| Crystal | Case | Method | Remark | Initial-state O 1s binding energy relative to the average for oxygen in the defect-free film [eV] | O 1s binding energy shift without final-state effects, relative to the same atom in the absence of the defect [eV] |
|---|---|---|---|---|---|
| InGaZnO4 in a low-density amorphous state at 4.75 g/cm³ | O atom (bonded to 1 In, 1 Ga and 1 Zn; 3.45 Å from the defect) at an O vacancy (charge 0; the missing O was bonded to 1 In, 1 Ga and 2 Zn; nearest metals Zn at 2.1 Å, Ga at 2.2 Å, In at 2.3 Å, Zn at 2.4 Å and Zn at 3.0 Å) | r²SCAN | not checked against measurements; a learned potential made the glass; with the core hole its sign may differ | -0.51 | -0.36 |